First-principles data

Within DD-PBE0 on HSE06 geometries, Lu on Hf's site next to Nb on Hf's site in monoclinic HfO2 in P21/c (charge -1, spin 1/2, about C1 symmetry, nucleus: Lu with 7 O at 2.15 to 2.34 Å, part of the defect, 3.29 Å from the atom with the most spin) (remark: the isotropic part lacks core polarization) is found to have a Fermi contact hyperfine coupling of ¹⁷⁵Lu of 15.9 MHz and an anisotropic ¹⁷⁵Lu hyperfine constant b (A∥ = a + 2b) of 0.77 MHz.